DFT results

Hf substituting for Y (next to 2 Al and 6 Zn) in Y4Zn3Al (Pmmm) (1 in 16) was studied in HSE, where its DOS within ~0.4 eV of EF equals 0.557 states/eV per atom.

A Zr_Hf center in HfNi2B2 (hafnium nickel boride) (I4/mmm, #139) (1-in-5 replacement) was studied in TASK, where its DOS within ~0.4 eV of EF equals 0.490 states/eV per atom.

A V_Au[0] center (14-fold site) in intermetallic Sc4Au3In (R-3m, #166) (32-atom supercell) was studied in OFR2, where its DOS within ~0.4 eV of EF equals 0.798 states/eV per atom.

In substituting for Zn (8-fold site) in Ir2AuZn3 (C2/m) (1 in 12) was studied in r2SCAN+SOC, where its DOS within ~0.4 eV of EF equals 0.220 states/eV per atom.

A Co_Pt center in Ba6PtAs2 (barium platinum arsenide) (P-1, #2) (1-in-4 replacement) was studied in GGA-PBEsol, where its DOS within ~0.4 eV of EF equals 0.759 states/eV per atom.

Within WC, Sc2Si3Ge3 (C2/m) is found to have a DOS within ~0.4 eV of EF of 0.358 states/eV per atom.

Within r2SCAN-L, Al substituting for Sb in RhGaSb (F-43m) (1 in 8) is found to have a DOS within ~0.4 eV of EF of 0.456 states/eV per atom.

A Ni_Mn center in Heusler MnRh2Al (1-in-8 replacement) was studied in BEEF-vdW, where its DOS within ~0.4 eV of EF equals 0.592 states/eV per atom, its spin polarization ratio near the Fermi energy equals 58.80 %, its net spin magnetic moment per cell equals 30.99 μ_B and its largest on-site spin moment equals 3.489 μ_B.

Within vdW-DF3-opt1, Nb4W2Si3Ge (Amm2) is found to have a DOS within ~0.4 eV of EF of 0.599 states/eV per atom and an energy relative to the composition-weighted average of Nb2WSi2 and Nb2WGe2 in their P4/mbm forms of 0.331 meV/atom.

Within HSE, an In_Si center in Y4SiPTe2 (P2/m, #10) (1-in-4 replacement) is found to have a DOS within ~0.4 eV of EF of 0.241 states/eV per atom.

La4Ni3O8 (I4/mmm) was studied in HSE, where its DOS within ~0.4 eV of EF equals 0.212 states/eV per atom.

Within HSE, an Al_Ga center (next to 2 Co and 3 Ga) in intermetallic LaCoGa6 (P4/mmm, #123) (1-in-24 replacement) is found to have a DOS within ~0.4 eV of EF of 0.269 states/eV per atom.

A Sn_Ga center (site 2 of 3) in intermetallic Ca2ZnGa4Al3 (C222, #21) (1-in-12 replacement) was studied in GGA-PBEsol, where its DOS within ~0.4 eV of EF equals 0.237 states/eV per atom.

Within r²SCAN, a Gd_W center in W (Im-3m, #229) (1-in-32 replacement) (remark: doubtful) is found to have a DOS within ~0.4 eV of EF of 0.386 states/eV per atom.

Within HSE, a B_i[0] center in intermetallic Mg3Zn8Ga (Cm, #8) (36-atom supercell) is found to have a DOS within ~0.4 eV of EF of 0.237 states/eV per atom.

Within r²SCAN, Nb2CN (P6_3/mmc, #194) is found to have a DOS within ~0.4 eV of EF of 0.375 states/eV per atom.

Within WC, a V_Pd[0] center (site 1 of 3) in Ca2Pd3AuSi4 (calcium palladium gold silicide) (P-4m2, #115) (40-atom supercell) is found to have a DOS within ~0.4 eV of EF of 0.465 states/eV per atom.

Si substituting for Ga (site 2 of 3) in Y2IrPd3Ga4 (P-4m2) (1 in 12) was studied in r²SCAN, where its DOS within ~0.4 eV of EF equals 0.500 states/eV per atom.

Within HSE, an Au_Cu center in MgCuO2 (magnesium copper oxide) (Cmme, #67) (1-in-8 replacement) (remark: doubtful: the cells may differ in a second way, such as a distortion that only some of them made, so their differences needn't come from the stated change) is found to have a DOS within ~0.4 eV of EF of 0.101 states/eV per atom.

La2PoTe (P4/mmm, #123) was studied in LAK, where its DOS within ~0.4 eV of EF equals 0.652 states/eV per atom.

An Ag_Zn center in intermetallic CaMgZn2Al2 (P-3m1, #164) (1-in-12 replacement) was studied in r²SCAN, where its DOS within ~0.4 eV of EF equals 0.352 states/eV per atom.

Pt substituting for Sn in Cu2SnTe3 (Cm) (1 in 5) was studied in SOGGA, where its DOS within ~0.4 eV of EF equals 0.332 states/eV per atom.

Ti3TaC (titanium tantalum carbide) (C2/m, #12) was studied in optB88-vdW, where its DOS within ~0.4 eV of EF equals 0.993 states/eV per atom.

An In_Nb center in rock-salt NbC (Fm-3m, #225) (1-in-16 replacement) was studied in GGA-PBEsol, where its DOS within ~0.4 eV of EF equals 0.365 states/eV per atom.

A Pt_Ni center in intermetallic Ti3Ni (Imm2, #44) (1-in-9 replacement) was studied in r2SCAN+SOC, where its DOS within ~0.4 eV of EF equals 1.097 states/eV per atom.

Within GGA-PBEsol, a N_O center (next to 2 Ru) in RuWO5 (ruthenium tungsten oxide) (Pmma, #51) (1-in-20 replacement) (remark: doubtful: the average over energy may be far from the value at the Fermi level itself, and can even change the other way) is found to have a DOS within ~0.4 eV of EF of 0.240 states/eV per atom.

WTi2S6 (tungsten titanium sulfide) (P-31m, #162) was studied in HSE, where its DOS within ~0.4 eV of EF equals 0.155 states/eV per atom, its spin polarization ratio near the Fermi energy equals 75.81 % and its largest on-site spin moment equals 1.305 μ_B.

Within r2SCAN+rVV10+SOC, NbVCu2Ge4 (P4mm) is found to have a DOS within ~0.4 eV of EF of 0.264 states/eV per atom.

Within HSE, a Zr_W center (11-fold site) in intermetallic WAl3 (C2/m, #12) (6.25% Zr-doped) is found to have a DOS within ~0.4 eV of EF of 0.139 states/eV per atom.

D019 Fe3Ga (P63/mmc) was studied in HISS, where its DOS within ~0.4 eV of EF equals 0.309 states/eV per atom, its spin polarization ratio near the Fermi energy equals -27.13 % and its largest on-site spin moment equals 3.034 μ_B. As measured, Fe3Ga (Fm-3m) has an ordered moment of 1.5 μB (for Fe, 298 K, site A).

Within HSE, a Nb_Ti center (site 1 of 5) in Ti5Ta3N4 (titanium tantalum nitride) (P4mm, #99) (1-in-20 replacement) is found to have a DOS within ~0.4 eV of EF of 0.433 states/eV per atom.

Within optPBE-vdW, a Ga_In center in bct In (1-in-32 replacement) is found to have a DOS within ~0.4 eV of EF of 0.464 states/eV per atom.